Simulation summary

scalar-relativistic Hartree-Fock gives an isolated system of one neutral vanadium atom and one neutral manganese atom (ΔE = E_pair − ΣE_atom, lowest electronic state identified) (remark: not checked against measurements) a V(r = 1.1 Å) of 37.81 eV, a V(r = 1.2 Å) of 25.49 eV, a V(r = 1.3 Å) of 17.90 eV, a V(r = 1.4 Å) of 13.11 eV, a V(r = 1.5 Å) of 9.938 eV and a V(r = 1.6 Å) of 7.718 eV.

scalar-relativistic ωB97M-V predicts that an isolated pair of neutral N and Pt atoms (lowest electronic state found, head-on collision, by centre-of-mass energy) (remark: not checked against measurements; lacks spin-orbit coupling, which matters here) has a minimum interatomic separation R_min in a collision at 1 eV of 1.360 Å, a minimum interatomic separation R_min in a collision at 3 eV of 1.315 Å, a minimum interatomic separation R_min in a collision at 10 eV of 1.211 Å, a minimum interatomic separation R_min in a collision at 30 eV of 1.062 Å and a minimum interatomic separation R_min in a collision at 100 eV of 0.860 Å.

optB88-vdW//rev-vdW-DF2 predicts that the reaction SiI* → I* + Si* on Mo(110) precovered with 16.9 Si per nm² (1.12 nm² cell) (remark: the same calculation in rev-vdW-DF2 missed its lab check on clean surfaces' barriers; the barrier may be too high, as the path starts above the reactants' lowest state; the saddle has no imaginary mode on a rigid slab; the clean surface's value is doubtful) has a transition-state energy relative to that on the clean surface, both referenced to the gas phase of 1.58 eV.

r²SCAN+rVV10 predicts that the reaction GeH2(g) + H* → GeH3* (insertion in a surface bond) at a surface Si atom that is rebonded to a step on H-terminated Si(001)-(2×1) with rebonded SB steps (periodic surface cell, 4.73 nm²) (remark: not checked against measurements) has a pre-reaction adsorption energy, negative when bound of -1.05 eV and a reaction energy from separated reactants to product of -2.27 eV.

HSE06 on r²SCAN+rVV10 geometries predicts that polar orthorhombic (Pca21) ZrO2 with Y on 6.25% of the cation sites and F on 3.12% of the anion sites (stress-free, one quasi-random Zr30Y2O62F2 cell, uniform polarization reversal with the polar and spacer layers swapping roles) has a calculated VBM–CBM gap (at the transition state) of 5.70 eV.

rev-vdW-DF2 gives 4L-MoSe2 in the AbA-BcB-AbA-BcB configuration (registry given bottom first, anions in caps, symmetric dual-gate FET doping, electronic T = 300 K, frozen ions) (remark: not checked against measurements; rough if the carriers fill a light pocket) an electron chemical potential referenced to the valence band maximum (VBM) at a hole density p_2D = 3×10¹³ cm⁻² of -56 meV, an electron chemical potential referenced to the valence band maximum (VBM) at a hole density p_2D = 1×10¹³ cm⁻² of -9 meV, an electron chemical potential referenced to the valence band maximum (VBM) at a hole density p_2D = 0.3×10¹³ cm⁻² of 30 meV, a Fermi energy measured from the conduction band edge at a sheet electron density of 0.3×10¹³ cm⁻² of -69 meV, a Fermi energy measured from the conduction band edge at a sheet electron density of 1×10¹³ cm⁻² of -36 meV and a Fermi energy measured from the conduction band edge at a sheet electron density of 3×10¹³ cm⁻² of -2 meV.

r²SCAN+rVV10 gives a (110) slab in vacuum with 10 cation layers cleaved from bulk rock-salt MgO (space group Fm-3m) (in-plane lattice constants optimized, areas taken before relaxation, unpassivated) (remark: not checked against measurements; the k-mesh can miss a band edge) a mean IE of the two faces of 5.11 eV, a mean electron affinity of the two faces of 2.01 eV and a calculated VBM–CBM gap (counting any surface states) of 3.10 eV.

ωB97M-V//ωB97X-D3(BJ) predicts that the gas-phase ion-pair formation e⁻ + Zr(OtBu)3 → Zr(OtBu)2⁺ + OtBu⁻ + e⁻ (remark: not checked against measurements) has a 0 K thermochemical limit for the reaction of 8.99 eV.

ωB97M-V/SMD//B3LYP-D4 predicts that Si nitride Si-N bond cleavage by H3PO4 + H3O⁺ (SiF3-N(SiH3)2 cluster, water as solvent) (3 additional explicit water molecules, 1 M preassociated etchant, associative pathway) (remark: this method missed its lab check; ωB97M-V's Si-N barriers are far below those from measured etch rates) has a gas-phase electronic contribution to the activation free energy at 25 °C of -11.4 kJ mol⁻¹, a continuum solvation contribution to the Gibbs energy of activation at 25 °C of -9.5 kJ mol⁻¹, a vibrational zero-point term in the activation Gibbs energy at T = 25 °C of -3.2 kJ mol⁻¹, a thermal enthalpy component of the free energy barrier at 25 °C of -0.8 kJ mol⁻¹ and a −TΔS contribution to ΔG‡ at 25 °C of 60.4 kJ mol⁻¹.

RPBE ΔSCF on r²SCAN+rVV10 geometries predicts that a Hf atom (bonded to 4 O, and to W of the surface) of intact adsorbed Hf(OMe)4 on pristine W(110) (adsorption density 0.88 nm⁻²) (remark: not checked against measurements; less sure for a transition metal in a compound) has a core-level Hf 4f7/2 binding-energy shift (relative to Hf bonded to 4 O in gaseous Hf(OMe)4, after adding the adsorbate-free surface's work function) of -1.60 eV.

r²SCAN-D4//ωB97X-D3(BJ) gives the dipolar dissociation (DD) channel e⁻ + WSF2 → F⁻ + [WSF]⁺ + e⁻ (gas phase) (remark: not checked against measurements) a 0 K thermochemical limit for the reaction of 11.23 eV.

LDA + Kubo-Greenwood on PBEsol geometries predicts that randomly placed Si vacancies in niobium disilicide (NbSi2) (P6222, hexagonal) (mean over directions with stationary atoms, defect-to-lattice-site ratio 12.2:100, or 18% of the silicon positions) (remark: not checked against measurements; many defects may have changed form on relaxing; not fully relaxed) has an electrical resistivity in the T → 0 limit of 193 μΩ cm and a specific residual resistivity of the defects ρ_0/c of 16 μΩ cm per % of sites.

r²SCAN+rVV10 predicts that the ligand transfer F* + TiCl4 → Cl* + TiFCl3, which hands Cl to a top Ga atom (originally bonded to 3 F and 2 O; already with 1 Cl in place of as many F) on fluorinated β-Ga2O3(010), with 11.6 F per nm² (1.37 nm² cell) (remark: the surface is metastable, as it has a lower form) has a chlorine-gallium distance in the transition-state geometry, for the bond that forms of 2.32 Å, a titanium-fluorine distance in the transition-state geometry, for the bond that forms of 1.90 Å, an interatomic Ti-Cl distance in the activated complex (bond cleaved by the reaction) of 3.00 Å, an interatomic F-Ga distance in the activated complex (bond cleaved by the reaction) of 1.97 Å and an ω_imag at the TS, lower bound on its absolute value of 54 cm-1.

ωB97M-V/SMD//B3LYP-D4 gives the bond-cleaving attack of HF, accompanied by HCl, on the Si–N bond of the Si3N4 cluster model Si(NH2)2(OH)-NHSiH3 in water (3 additional explicit water molecules, 1 M preassociated etchant, associative pathway) (remark: this method missed its lab check) a relative electronic energy of the pre-reactive complex (separated reactants set to zero) of -97.7 kJ mol⁻¹, an electronic energy of the Si–F bond-forming first transition state with respect to the separated reactants of -95.1 kJ mol⁻¹, an electronic energy of formation of the first intermediate (adduct) from the isolated reactants of -195.2 kJ mol⁻¹, an electronic energy of the addition intermediate Int2 relative to the separated-reactant asymptote of -190.3 kJ mol⁻¹, an electronic energy change from the separated reactants to transition state 3 (hydrogen transfer) of -166.9 kJ mol⁻¹ and an electronic energy ΔE of the third reaction intermediate (adduct) measured from the separated reactants of -167.5 kJ mol⁻¹.

harmonic transition-state theory on rev-vdW-DF2 gives cyclo[C(CH(CH3)2)CH2CH2C(CH3)CHCH]_ad → cyclo[C(CH(CH3)2)CHCH2C(CH3)CHCH]_ad + H_ad on the (10-15) surface of Ru (remark: this method missed its lab check on barriers) a log₁₀ of the forward rate constant k_f (s⁻¹) at 200 °C of 12.1, a log₁₀ of the forward rate constant k_f (s⁻¹) at 300 °C of 12.2, a log₁₀ of the forward rate constant k_f (s⁻¹) at 400 °C of 12.4, a log10(k_rev/s⁻¹) at 300 °C, per site at unit coverages of 6.7 and a log10 γ at 300 °C, γ = reaction probability per gas-surface collision of 0.0.

DLPNO-CCSD(T)/CBS//B3LYP-D4 plus ωB97M-V/SMD solvation with no outer waters predicts that ligand substitution in water (C2H2O2S²⁻ + [Ga(H2O)6]³⁺ ⇌ [Ga(C2H2O2S)(H2O)4]⁺ + 2 H2O) (ligand, in any protonation state: thioglycolate) (remark: the same calculation in ωB97M-V/SMD missed its lab check; the method's mean absolute error on like measurements is 9.5 log units) has a lg K for complex formation at 25 °C of 39.1.

r²SCAN with semicore states predicts that a Zn atom (bonded to 4 O at 1.92 to 2.05 Å) (the higher in coupling of 2 such) in a-GaZnO (Ga:Zn = 1:1) (melt-quench model no. 1, without defects) (remark: such values missed their lab check; a learned potential made the glass) has a QCC C_Q for Zn-67 of 15.3 MHz.

TASK gives a-HfO2/a-InGa3Zn2O8 interface with a nearby oxygen vacancy (distance from interface 1 into the amorphous InGa3Zn2O8: 6.3 Å) (remark: one site in one model; shallow levels aren't counted; a nearby site is lower; a lower state of another sort isn't counted; a lower structure may be missing) a stable defect charge at E_F − E_V = 0, with E_V that of a-InGa3Zn2O8 of 2 e and a stable charge state with the Fermi level at the conduction band minimum of a-InGa3Zn2O8 of 0.00 e.

r²SCAN ΔSCF predicts that S on O's site next to interstitial H in monoclinic HfO2 (P21/c) (charge -1, on the O site with 3 Hf at 2.04 to 2.14 Å, atom: Hf with 1 H at 1.91 Å, 6 O at 2.04 to 2.38 Å and 1 S at 2.38 Å, 1.9 Å from the defect) (remark: such values missed their lab check, which had only other elements; the frozen core may make Hf's shifts 10 to 20% too large) has a Hf 4f BE shift vs. pristine crystal of -1.02 eV, an initial-state contribution to the Hf 4f core-level shift relative to the perfect crystal of -0.73 eV and a final-state term of the Hf 4f CLS (referenced to the defect-free bulk) of -0.29 eV.

HSE06+rVV10 on r²SCAN+rVV10 geometries gives Sb adatom on a free-standing 1H-MoS2 monolayer with a nearest-neighbour S divacancy in the top layer (as adsorbed, incident from above, supercell with 79 atoms in the sheet) a highest occupied eigenvalue aligned to the electrostatic vacuum potential on the atom's side of -6.24 eV and an ε_LUMO relative to E_vac on the atom's side of -5.49 eV.

ωB97M-V//ωB97X-D3(BJ) gives gaseous InHCl (name: chlorohydridoindium) an energy of the optimised cation relative to the vertically ionised molecule of -1.13 eV and an E(anion//anion) − E(anion//neutral) of -0.47 eV.

harmonic transition-state theory on r²SCAN+rVV10//rev-vdW-DF2 predicts that the surface reaction CH2CCHC(ads) + O(ads) → CHCCHC(ads) + OH(ads) on Ir(111) (remark: the same calculation in rev-vdW-DF2 missed its lab check on barriers; a much lower path may exist) has a log10 of the forward rate coefficient in s⁻¹ per surface site at 200 °C, for unit coverages of the reactants of -3.5, a log10 of the forward rate coefficient in s⁻¹ per surface site at 300 °C, for unit coverages of the reactants of -0.5, a log10 of the forward rate coefficient in s⁻¹ per surface site at 400 °C, for unit coverages of the reactants of 1.6 and a log10(k_rev/s⁻¹) at 300 °C, per site at unit coverages of 2.4.

DFT-r2SCAN predicts that Ti at the Cu(111)/α-quartz SiO2(0001) coincidence interface with O-terminated SiO2 (solute occupying the most open Cu site, one per 0.66 nm², surface cells matched 4:1, rotated by 0°, SiO2 strained 2.8% and 2.8%) (remark: not checked against measurements; an idealized interface, with no sites tried inside the SiO2; the solute relaxes over 1 Å off that site) has an E_seg vs. substitutional solute in bulk Cu (E_seg < 0: segregation favored) of -3.41 eV.

CCSD(T)//ωB97X-D3(BJ) gives electron attachment to an isolated CF3OCH3 molecule with dissociation into neutral CF3O and the CH3⁻ anion (parent molecule: methyl trifluoromethyl ether) (remark: not checked against measurements) a 0 K thermochemical limit for the reaction of 4.07 eV.

r²SCAN-D4//ωB97X-D3(BJ) predicts that the gas-phase dissociative electron attachment e⁻ + n-C3F7OCH3 → n-C3F7⁻ + OCH3 (parent molecule: heptafluoropropyl methyl ether) (remark: not checked against measurements) has a 0 K thermochemical limit for the reaction of 2.18 eV.

r²SCAN on HSE06 geometries predicts that the O(i) defect in monoclinic zirconia (charge +1, spin 1/2, about C1 symmetry, nucleus: Zr with 8 O at 2.05 to 2.79 Å, 2.79 Å from the atom with the most spin) (remark: this charge is never the stable one; the isotropic part is numerically unsure by about 3 MHz; the isotropic part lacks core polarization; in a test radical the isotropic part was over 25% off the all-electron value) has a ⁹¹Zr Fermi contact term A_iso of -4.61 MHz.

ωB97X-D3(BJ) predicts that gaseous W(O)Me⁻ (triplet, anion of: methyloxotungsten) has a charge on the W atom from Hirshfeld population analysis (HPA) of -0.19 e, a charge on the O atom from Hirshfeld population analysis (HPA) of -0.46 e, a total Hirshfeld charge of the methyl group of -0.35 e, a Hirshfeld N_α − N_β for the W atom of 1.99, a Hirshfeld N_α − N_β for the O atom of -0.03 and a methyl Hirshfeld spin population of 0.04.

RPBE//rev-vdW-DF2 gives IrAl(110) slab with Al/Ir termination and an Al(CH3) adsorbate layer (cell cross-section 1.02 nm^2) (remark: not checked against measurements; the surface itself rearranges; a forced packing, past saturation) an E_f per adsorbate at 10.8 nm⁻² (average, referenced to Al(s), CH4(g) and H2(g)) of 0.54 eV.

ωB97M-V/SMD//B3LYP-D4 gives Ge–H bond scission by OH⁻(aq) in the SiGe model cluster Ge(SiH3)(OH)2–H (associative attack at 1 molar etchant, with 3 more water molecules included explicitly) (remark: this method missed its lab check; the change with temperature is unreliable; ωB97M-V's barriers for Ge and SiGe are far above those from measured etch rates) an overall free-energy barrier ΔG‡ (80 °C, largest climb from the reactants or any earlier minimum) of 98.7 kJ mol⁻¹ and a log10 of the Eyring rate constant per bond (s⁻¹) at 80 °C and 1 M etchant of -1.7.

r²SCAN+rVV10 gives the reaction OMe* + BuSH → SBu* + MeOH (BuSH = butanethiol) on α-cristobalite SiO2(101) with 4.9 OCH3 per nm² (1.63 nm² cell) a H–O separation at the saddle point for the bond that forms of 0.98 Å, a S–Si separation at the saddle point for the bond that forms of 2.29 Å, an O–Si separation at the saddle point for the bond that breaks of 2.01 Å, a H–S separation at the saddle point for the bond that breaks of 2.36 Å, a lower bound on the imaginary frequency along the reaction coordinate at the transition state of 49 cm-1 and a zero-point energy correction to the transition-state energy relative to the separated reactants of 0.12 eV.

DFT (LDA) predicts that wurtzite Al0.75Sc0.25N with B on 8.33% of the cation sites ((0001) film at +3% biaxial strain, one quasi-random Al32Sc12B4N48 cell) (remark: not checked against measurements) has an ε_11^S (static, ⊥ c) of 10.52 and a static dielectric constant along c at fixed strain of 15.50.

HSE06 on r²SCAN geometries gives a Ga atom (bonded to 5 O at 1.87 to 2.12 Å) in a-InGaO (In:Ga = 3:1) (melt-quench model no. 1, without defects) (remark: such values missed their lab check; a learned potential made the glass) a C_Q (e²qQ/h) of ⁷¹Ga of -14.5 MHz.